{"formula": "Gd25Rh53", "sg": "R3", "xc": "DFT-r2SCAN", "theoretical electronic band gap [eV]": 0.00}
{"formula": "LiNbO3-type ZnTiO3", "sg": "R3c", "xc": "DFT-HSE06", "theoretical electronic band gap [eV]": 4.65, "observed": "ZnTiO3 (R-3): band gap = 3.1 eV"}
{"formula": "hexagonal AuAc3SiSe7", "sg": "P63, No. 173", "xc": "r2SCAN+rVV10", "net spin moment [Bohr magnetons per atom]": 0.00}
{"formula": "orthorhombic VCr2O5", "sg": "Cmcm, No. 63", "xc": "DFT-r2SCAN", "net spin moment [Bohr magnetons per atom]": 0.88}
{"formula": "CsSr3Nb8O16", "sg": "P-1", "xc": "DFT-r2SCAN", "crystal density [g/cm^3]": 5.87, "energy relative to competing phases [meV per atom]": 2, "cohesive energy of the solid [eV atom⁻¹]": 6.49, "density of states at the Fermi level [per eV per atom]": 0.08}
{"formula": "HfSn2O6", "sg": "P42/mnm", "xc": "DFT-r2SCAN", "high-frequency dielectric constant ε_∞ (r2SCAN)": 4.14}
{"formula": "trigonal Al4Nb4Si4C11", "sg": "P3m1, No. 156", "xc": "DFT-r2SCAN", "G-modulus [GPa]": 172, "elastic modulus [GPa]": 413}
{"formula": "orthorhombic IrSnZnMgSbO8", "sg": "P212121, No. 19", "case": "(111) surface plane", "xc": "DFT-r2SCAN", "remark": "may be polar", "surface energy σ [J/m^2]": 1.18}